Computed values

chalcopyrite Ga2AsP (I-42d), (110) surface
functional: r²SCAN+rVV10
valence band maximum below the vacuum level: 5.4 eV

Sc8CN3 (R-3m, rhombohedral), P_i defect
functional: DFT (r2SCAN)
P binding energy (one added atom): 2.77 eV
change in cell volume induced by one extra phosphorus atom: 16.9 Å^3
difference in total cell magnetic moment (with minus without one interstitial P atom): 0.00 μB